First-principles data

At the r2SCAN+rVV10 level, C₃₆H₃₀Ge₂O₂ (P1̄) shows an atomic volume of 10.4 Å³ per atom.
At the r²SCAN level, ZrMn₅Al (Pnma) shows a total magnetic moment per atom of 0.29 Bohr magnetons per atom.
At the r2SCAN+rVV10 level, Y8SnBi3Te4 (R-3m) shows a n(Y 4d) per atom summed over filled states of 2.1, a n(Sn 5s) per atom summed over filled states of 1.4, a tin 5s band centre (filled states only, Fermi level at zero) of -7.73 eV, a n(Sn 5p) per atom summed over filled states of 3.3, a tin 5p band centre (filled states only, Fermi level at zero) of -2.02 eV and a n(Bi 6s) per atom summed over filled states of 1.6.
At the r²SCAN level, Li₂PtAl₂ (R3̄m) shows an unscreened plasma energy of the conduction electrons of 6.86 eV, a lowest principal unscreened plasma frequency of 5.43 eV, a lowest plasmon frequency of 2.94 eV, a transparency bandwidth above the plasmon resonance of 0.00 eV, a quasi-static Q_LSPR (−ε1/ε2) at 633 nm of 1.2 and a solar absorptivity of the opaque material of 34 %.
According to r²SCAN, LT-TbTiGe has an elastic constant C11 of 147 GPa, an elastic constant C12 of 83.8 GPa, an elastic constant C13 of 46.3 GPa, an elastic constant C33 of 176 GPa, an elastic constant C44 of 57.6 GPa and an elastic constant C66 of 95.5 GPa.
At the r²SCAN level, Y4Sc3 (R-3) shows a magnetization of 0.11 T and a spin polarization at EF of 22 %.
According to HSE, CaPd₂As₂ (P4/nmm) has a calculated electronic band gap of 0.00 eV. In the lab, CaPd2As2 (ThCr2Si2 type, collapsed tetragonal, I4/mmm) shows a band gap of 0 eV (a metal, no gap).
According to r²SCAN, Zr₂ZnIn₅ (Pbam) has an avg. Im ε_inter for λ from 800 to 2500 nm of 23.